DFT results

Calculations on the point defect Cd_{i} in ordered MgTe0.75S0.25 (Pmm2) with r2SCAN+rVV10 (remark: with the framework broken) yield a binding energy Eb of one inserted Cd atom of -1.99 eV.

With r2SCAN, we obtain for the point defect Cd_{i} in ordered PbZr0.5Ti0.5O3 (P4mm) (remark: may include the filling of a band) a binding energy Eb of one inserted Cd atom of -4.75 eV.

Calculations on the point defect Cd_{i} in Zr2BN (Cmcm) with r2SCAN (remark: with one B atom pushed out of its site, with the framework broken) yield a binding energy Eb of one inserted Cd atom of -5.40 eV.